Calculated properties

| Crystal | Symmetry | Method | Gain of a spin spiral over the lowest collinear order, by the generalised Bloch theorem [meV per magnetic atom] | Period of the spin spiral, by the generalised Bloch theorem [Å] |
|---|---|---|---|---|
| Ni₂Ge₃O₈ | C2/m | LDA+U, by the generalised Bloch theorem | 0.3 | 16 |